First-principles data

r2SCAN+rVV10 predicts that a lone Mn adatom on 3% biaxially compressed Cu(111) has a d_min(adatom–Cu) at the lowest-energy adsorption site of 2.47 Å, a vertical adatom height in the most favourable adsorption site, referenced to the clean surface's outermost atom of 1.97 Å, an atoms-in-molecules (AIM) charge at the lowest-energy site of 0.62 e, a magnitude of the adatom's Hirshfeld magnetic moment (spin only) at the lowest-energy site of 4.88 μB and an energy cost of moving from the fcc to the hcp hollow of 0.012 eV.